According to DFT-r2SCAN, Nb$_{6}$Cu$_{3}$Ag (space group Amm2) has a crystallographic density D$_{x}$ of 8.787 g cm⁻³, an average nearest-neighbor distance ⟨d$_{NN}$⟩ of 2.729 Å, a cell parameter a of 4.689 Å, a b lattice parameter of 4.689 Å, a lattice constant c of 14.71 Å and an average distance from Cu to its 14 nearest neighbors of 2.919 Å.
According to DFT-r2SCAN, LiHfPdIn (space group F$\bar{4}$3m) has a crystallographic density D$_{x}$ of 10.01 g cm⁻³, an average nearest-neighbor distance ⟨d$_{NN}$⟩ of 2.799 Å, a cell parameter a of 6.463 Å and a ⟨d⟩ from the Hf site to its 8 NNs of 2.799 Å.
According to DFT-r2SCAN, NbWRuCu (space group Pmm2) has a crystallographic density D$_{x}$ of 12.45 g cm⁻³, an average nearest-neighbor distance ⟨d$_{NN}$⟩ of 2.690 Å, a cell parameter a of 2.838 Å, a b lattice parameter of 4.409 Å, a lattice constant c of 4.704 Å and a ⟨d⟩ from the Ru site to its 12 NNs of 2.748 Å.
According to DFT-r2SCAN, Sr$_{3}$AsFBr$_{2}$ (space group P4/mmm) has a crystallographic density D$_{x}$ of 3.770 g cm⁻³, an average nearest-neighbor distance ⟨d$_{NN}$⟩ of 3.003 Å, a cell parameter a of 6.006 Å, a lattice constant c of 6.308 Å and a ⟨d⟩ from the F site to its 4 NNs of 3.003 Å.
According to DFT-r2SCAN, Cu3Au-type MnNi$_{3}$ (uniaxially strained by +1% along [001]) has a crystallographic density D$_{x}$ of 8.563 g cm⁻³, an average nearest-neighbor distance ⟨d$_{NN}$⟩ of 2.500 Å, a shortest Ni–neighbor distance in the first coordination shell of 2.500 Å, a longest Ni bond length in the first coordination shell of 2.517 Å and an average strain perpendicular to the loading direction of -0.346 %.
According to DFT-r2SCAN, Ca$_{2}$CdZnSe$_{2}$S$_{2}$ (space group C2) has a crystallographic density D$_{x}$ of 3.539 g cm⁻³, an average nearest-neighbor distance ⟨d$_{NN}$⟩ of 2.507 Å, a cell parameter a of 13.55 Å, a b lattice parameter of 6.064 Å, a lattice constant c of 6.022 Å and a lattice parameter β (conventional cell) of 114.4 °.
According to DFT-r2SCAN, HfGaAl$_{2}$ (space group P4/mmm) has a crystallographic density D$_{x}$ of 7.542 g cm⁻³, an average nearest-neighbor distance ⟨d$_{NN}$⟩ of 2.864 Å, a cell parameter a of 4.054 Å, a lattice constant c of 4.047 Å and a ⟨d⟩ from the Ga site to its 12 NNs of 2.865 Å.
According to DFT-r2SCAN, Ca$_{3}$Ga$_{2}$As$_{4}$ (space group C2/c) has a crystallographic density D$_{x}$ of 4.252 g cm⁻³, an average nearest-neighbor distance ⟨d$_{NN}$⟩ of 2.612 Å, a cell parameter a of 12.97 Å, a b lattice parameter of 10.15 Å, a lattice constant c of 6.636 Å and a lattice parameter β (conventional cell) of 91.47 °.
According to DFT-r2SCAN, K$_{2}$CdF$_{6}$ (space group Fm$\bar{3}$m) has a crystallographic density D$_{x}$ of 3.586 g cm⁻³, an average nearest-neighbor distance ⟨d$_{NN}$⟩ of 2.236 Å, a cell parameter a of 8.263 Å and a ⟨d⟩ from the K site to its 12 NNs of 2.922 Å.
According to DFT-HSE06, Rb$_{3}$SeO$_{4}$F (space group P$\bar{4}$3m) has a crystallographic density D$_{x}$ of 3.554 g cm⁻³, an average nearest-neighbor distance ⟨d$_{NN}$⟩ of 2.204 Å, a cell parameter a of 5.804 Å and a ⟨d⟩ from the Rb site to its 6 NNs of 2.913 Å.
At the DFT-r2SCAN level, Nb2GaC (space group R-3m) shows a crystallographic density D$_{x}$ of 7.607 g cm⁻³, an average nearest-neighbor distance ⟨d$_{NN}$⟩ of 2.347 Å, a cell parameter a of 3.149 Å, a lattice constant c of 20.41 Å and a shortest Ga–X distance (X any atom) of 2.856 Å. As measured, Nb2GaC (P63/mmc) has a density of 7.73 g/cm³ (theoretical density from lattice parameters).
According to DFT-r2SCAN, RuPt$_{2}$ (space group I4/mmm) has a crystallographic density D$_{x}$ of 18.12 g cm⁻³, an average nearest-neighbor distance ⟨d$_{NN}$⟩ of 2.671 Å, a cell parameter a of 3.340 Å, a lattice constant c of 8.074 Å and a ⟨d⟩ from the Pt site to its 14 NNs of 2.893 Å.
At the DFT-HSE06 level, Rb$_{2}$ZrClI$_{4}$Br (space group I4mm) shows a crystallographic density D$_{x}$ of 3.901 g cm⁻³, an average nearest-neighbor distance ⟨d$_{NN}$⟩ of 2.996 Å, a cell parameter a of 8.356 Å, a lattice constant c of 10.79 Å, a mean nearest-neighbour distance of Br of 2.595 Å and a mean nearest-neighbour distance of I of 2.883 Å.
At the DFT-r2SCAN level, CaCu$_{2}$Al (space group P6$_{3}$/mmc) shows a crystallographic density D$_{x}$ of 4.195 g cm⁻³, an average nearest-neighbor distance ⟨d$_{NN}$⟩ of 2.564 Å, a cell parameter a of 4.220 Å, a lattice constant c of 9.964 Å and a ⟨d⟩ from the Ca site to its 14 NNs of 3.286 Å.
According to DFT-r2SCAN, NbSi$_{3}$CGe$_{3}$ (space group R3m) has a crystallographic density D$_{x}$ of 4.474 g cm⁻³, an average nearest-neighbor distance ⟨d$_{NN}$⟩ of 2.233 Å, a cell parameter a of 3.798 Å, a lattice constant c of 36.28 Å and a ⟨d⟩ from the Nb site to its 3 NNs of 2.193 Å.
At the DFT-PBEsol level, Be2Zn3CdTe6 (space group P1) shows a crystallographic density D$_{x}$ of 5.669 g cm⁻³, an average nearest-neighbor distance ⟨d$_{NN}$⟩ of 2.510 Å, a cell parameter a of 7.279 Å, a b lattice parameter of 7.298 Å, a lattice constant c of 7.335 Å and an average distance from Cd to its 4 nearest neighbors of 2.773 Å.